Computed values

| crystal | space group | method | calculated widest gap near the Fermi level [eV] | calculated gap between filled and empty levels [eV] |
|---|---|---|---|---|
| tetragonal RbCuC$_{2}$ | P4$_{2}$/mmc | N12-SX | 3.013 | 3.013 |